Computed values

Compound  Case  Method  Remark  per-cell gain in infrared absorption intensity, given as that of one equally tall line [km/mol]
Si(110) covered with hydrogen except at the reacting site  gain peak (mostly the Si-H stretch of SiH bonded to three Si) in the infrared difference spectrum (after less before, reacting groups only, field normal to the surface, 20 cm-1 line width) of the step SiH3CH3(g) → SiH2CH3* + H* (at two bonded surface atoms (bare Si and bare Si)), 1.3 nm² supercell  r2SCAN+rVV10  not checked against measurements; this method's intensities are noisy on Si and Ge, and weak ones by twofold or more; the product may have lower forms  14